Computed values

CH$_3$CH$_2$I adsorbate on Rh(111) predosed with 1.3 hfac per square nanometre (1.57 nm² cell, hfac: hexafluoroacetylacetonate) was studied in optB88-vdW//rev-vdW-DF2 (remark: the same calculation in rev-vdW-DF2 missed its lab check on clean surfaces; the clean surface's cell may differ in width), where its change in adsorption energy from the clean surface (positive if weaker) equals -0.34 eV. Within optB88-vdW//rev-vdW-DF2, MoH2Cp2 adsorbed on Mo(110) precovered with 4.6 H per nm² (lateral cell area: 1.75 nm²) (remark: the same calculation in rev-vdW-DF2 missed its lab check on clean surfaces; an adsorbate's ring lies on the surface, and has nearly left its metal; an adsorbed state may be short-lived; it may split as it lands) is found to have a change in adsorption energy from the clean surface (positive if weaker) of 0.16 eV.